DFT results

Formula; Theory; Segregation energy per defect [eV]; Boundary energy [J/m²]
3-fold supercell of the Σ5(310) grain boundary in molybdenum with sulfur replacing the host atom at the large-volume site; LDA (VASP, on a learned potential's structure, mesh ang: 32); -1.37; 1.34